Computed values

1. A-La₂O₃, Oᵢ, net magnetization 0 μB (q = 0), 1 μB (q = -1), metastable geometry for q = 0: DD-r2SCAN (remark: a lower electronic state was found; one charge is never the lowest (negative U); one vibration describes it poorly; such values missed their lab check) Huang Rhys factor (charge 0, from the geometry of charge -1) 48, effective phonon energy (charge 0, along the 0/-1 configuration coordinate) 62 meV, effective phonon energy (charge -1, along the 0/-1 configuration coordinate) 20 meV
2. ZrSiO₄ (No. 141), N_O, net magnetization 2 μB (q = +3), 1 μB (q = +2), metastable geometry for q = +2: DD-r2SCAN (remark: one charge is never the lowest (negative U); the same atoms are lower as another defect; one vibration describes it poorly; such values missed their lab check) Huang Rhys factor (charge +3, from the geometry of charge +2) 59, effective phonon energy (charge +3, along the +3/+2 configuration coordinate) 25 meV, Huang Rhys factor (charge +2, from the geometry of charge +3) 47, effective phonon energy (charge +2, along the +3/+2 configuration coordinate) 40 meV, emission width at 0 K (electron capture at charge +3) 0.62 eV
3. InGaZnO₄ (No. 10), Oᵢ-Oᵢ pair, ordered cation arrangement, net magnetization 0 μB (q = 0), 1 μB (q = -1), local-minimum rather than ground-state structure for q = 0: DD-r2SCAN (remark: a lower electronic state was found; it has rearranged away from the named sites; one charge is never the lowest (negative U); the pair isn't bound at some charges; one vibration describes it poorly; from an extrapolated curve; such values missed their lab check) Huang Rhys factor (charge -1, from the geometry of charge 0) 120
4. monoclinic HfO₂, Si_Hf-C_O pair, O site type: 4 × Hf at mean 2.20 Å, spin polarization 0 μB at q = 0 and 1 μB at q = -1: HISS (remark: it has rearranged away from the named sites; one charge is never the lowest (negative U); a lower electronic state was found; one vibration describes it poorly; such values missed their lab check) Huang Rhys factor (charge 0, from the geometry of charge -1) 40, effective phonon energy (charge 0, along the 0/-1 configuration coordinate) 51 meV, effective phonon energy (charge -1, along the 0/-1 configuration coordinate) 37 meV
5. cubic In₂O₃, Hᵢ-N_O pair, net magnetization 0 μB (q = +2), 1 μB (q = +1), metastable geometry for q = +2: HSE (remark: one charge is never the lowest (negative U); a lower electronic state was found; one vibration describes it poorly; such values missed their lab check) Huang Rhys factor (charge +2, from the geometry of charge +1) 34, effective phonon energy (charge +2, along the +2/+1 configuration coordinate) 60 meV, effective phonon energy (charge +1, along the +2/+1 configuration coordinate) 37 meV
6. AlN, P_N, net magnetization 0 μB (q = +2), 1 μB (q = +1), metastable geometry for q = +2: HSE (remark: a lower electronic state was found; one vibration describes it poorly; such values missed their lab check) Huang Rhys factor (charge +2, from the geometry of charge +1) 21, effective phonon energy (charge +2, along the +2/+1 configuration coordinate) 46 meV, Huang Rhys factor (charge +1, from the geometry of charge +2) 56, effective phonon energy (charge +1, along the +2/+1 configuration coordinate) 54 meV, emission width at 0 K (electron capture at charge +2) 0.54 eV
7. β-Si₃N₄, Hᵢ-Mg_Si pair, total magnetic moment 1 μB for q = -2 and 0 μB for q = -3: HSE (remark: one charge is never the lowest (negative U); it has rearranged away from the named sites; the pair isn't bound at some charges; one vibration describes it poorly; such values missed their lab check) Huang Rhys factor (charge -2, from the geometry of charge -3) 37, effective phonon energy (charge -2, along the -2/-3 configuration coordinate) 50 meV, Huang Rhys factor (charge -3, from the geometry of charge -2) 19, effective phonon energy (charge -3, along the -2/-3 configuration coordinate) 99 meV, emission width at 0 K (hole capture at charge -3) 0.59 eV
8. zincblende ZnS (No. 216), N_S, total magnetic moment 1 μB for q = 0 and 0 μB for q = -1: DD-r2SCAN (remark: one vibration describes it poorly; from an extrapolated curve; such values missed their lab check) Huang Rhys factor (charge 0, from the geometry of charge -1) 51
9. α-quartz SiO2 (P3221), Zr on Si's site next to interstitial O, net spin 1 μB at charge +1 and 0 μB at charge 0: HSE (remark: it has rearranged away from the named sites; one vibration describes it poorly; such values missed their lab check) Huang Rhys factor (charge +1, from the geometry of charge 0) 64, effective phonon energy (charge +1, along the +1/0 configuration coordinate) 24 meV, Huang Rhys factor (charge 0, from the geometry of charge +1) 100, effective phonon energy (charge 0, along the +1/0 configuration coordinate) 26 meV, emission width at 0 K (electron capture at charge +1) 0.51 eV
10. ordered Hf₀.₅Zr₀.₅O₂ (No. 7), Hᵢ-W_Hf pair, net magnetization 1 μB (q = 0), 2 μB (q = -1), metastable geometry for q = -1: DD-r2SCAN (remark: one vibration describes it poorly; such values missed their lab check) Huang Rhys factor (charge 0, from the geometry of charge -1) 40, effective phonon energy (charge 0, along the 0/-1 configuration coordinate) 35 meV, Huang Rhys factor (charge -1, from the geometry of charge 0) 62, effective phonon energy (charge -1, along the 0/-1 configuration coordinate) 22 meV
11. tungstenite (WS₂) (No. 194), Hᵢ, net magnetization 0 μB (q = +1), 1 μB (q = 0), metastable geometry for q = +1: DD-r2SCAN (remark: one vibration describes it poorly; such values missed their lab check) Huang Rhys factor (charge +1, from the geometry of charge 0) 10, effective phonon energy (charge +1, along the +1/0 configuration coordinate) 61 meV, effective phonon energy (charge 0, along the +1/0 configuration coordinate) 61 meV
12. α-Al₂O₃, Va_O-Ge_Al pair, total magnetic moment 0 μB for q = -1 and 1 μB for q = -2: HISS (remark: one vibration describes it poorly; such values missed their lab check) Huang Rhys factor (charge -1, from the geometry of charge -2) 46, effective phonon energy (charge -1, along the -1/-2 configuration coordinate) 26 meV, Huang Rhys factor (charge -2, from the geometry of charge -1) 78, effective phonon energy (charge -2, along the -1/-2 configuration coordinate) 27 meV
13. GaN, Fᵢ-Va_Ga pair, total magnetic moment 0 μB for q = -2 and 1 μB for q = -3: HSE (remark: a lower electronic state was found; one charge is never the lowest (negative U); one vibration describes it poorly; such values missed their lab check) Huang Rhys factor (charge -2, from the geometry of charge -3) 78, effective phonon energy (charge -2, along the -2/-3 configuration coordinate) 30 meV, effective phonon energy (charge -3, along the -2/-3 configuration coordinate) 31 meV
14. h-BN (No. 194), N_B, total magnetic moment 0 μB for q = 0 and 1 μB for q = -1: HSE (remark: a lower electronic state was found; the same atoms are lower as another defect; one vibration describes it poorly; such values missed their lab check) Huang Rhys factor (charge 0, from the geometry of charge -1) 34, effective phonon energy (charge 0, along the 0/-1 configuration coordinate) 67 meV, effective phonon energy (charge -1, along the 0/-1 configuration coordinate) 36 meV, emission width at 0 K (hole capture at charge -1) 0.58 eV
15. 4H-SiC, Si_C-Mg_Si pair, on the quasi-cubic site of C and the quasi-cubic site of Si, net spin 1 μB at charge +3 and 2 μB at charge +2: HSE (remark: it has rearranged away from the named sites; one charge is never the lowest (negative U); one vibration describes it poorly; such values missed their lab check) Huang Rhys factor (charge +3, from the geometry of charge +2) 20, effective phonon energy (charge +3, along the +3/+2 configuration coordinate) 21 meV, Huang Rhys factor (charge +2, from the geometry of charge +3) 27, effective phonon energy (charge +2, along the +3/+2 configuration coordinate) 23 meV, emission width at 0 K (electron capture at charge +3) 0.29 eV, emission width at 0 K (hole capture at charge +2) 0.27 eV
16. monoclinic ZrO2 (P21/c), Cd on Zr's site, net spin 0 μB at charge 0 and 1 μB at charge -1: HSE (remark: a lower electronic state was found; one charge is never the lowest (negative U); one vibration describes it poorly; such values missed their lab check) Huang Rhys factor (charge 0, from the geometry of charge -1) 29, effective phonon energy (charge 0, along the 0/-1 configuration coordinate) 87 meV, effective phonon energy (charge -1, along the 0/-1 configuration coordinate) 29 meV
17. anatase (TiO₂), N_O, net magnetization 2 μB (q = +3), 1 μB (q = +2), metastable geometry for q = +3: HSE (remark: one charge is never the lowest (negative U); one vibration describes it poorly; such values missed their lab check) Huang Rhys factor (charge +3, from the geometry of charge +2) 53, effective phonon energy (charge +3, along the +3/+2 configuration coordinate) 25 meV, Huang Rhys factor (charge +2, from the geometry of charge +3) 52, effective phonon energy (charge +2, along the +3/+2 configuration coordinate) 28 meV, emission width at 0 K (electron capture at charge +3) 0.47 eV